Simulation summary

Within r2SCAN+rVV10, HF-treated ZnO(101̄0) (wurtzite, bare before treatment, 8.9 molecules adsorbed per nm²) (1.34 nm² slab cell) (remark: a rebuilt layer, which a real surface needn't reach) is found to have a vacuum level shift relative to the unmodified surface, referenced to the electrostatic potential deep in the slab of 0.61 eV.
Within RPBE//r2SCAN+rVV10, rearranged F-containing amorphous HfO₂ after replacement of 3.3 O/nm² with 2 F each (1.20 nm² slab cell) (remark: a rebuilt layer, which a real surface needn't reach; one patch of a glass that a learned potential made; the slab may be too thin) is found to have a vacuum level shift relative to the unmodified surface, referenced to the electrostatic potential deep in the slab of 0.48 eV.
Within r2SCAN+rVV10, initially bare AlN(101̄0), after replacing 4.3 N per nm² by 3 Cl each (0.93 nm² slab cell) (remark: a rebuilt layer, which a real surface needn't reach) is found to have a vacuum level shift relative to the unmodified surface, referenced to the electrostatic potential deep in the slab of 1.99 eV.
Within HSE06//r2SCAN+rVV10, a rearranged configuration of the OH-covered amorphous Al₂O₃ surface after exchange of 1.8 OH groups per nm² for F (1.11 nm² slab cell) (remark: one patch of a glass that a learned potential made) is found to have a vacuum level shift relative to the unmodified surface, referenced to the electrostatic potential deep in the slab of 0.52 eV.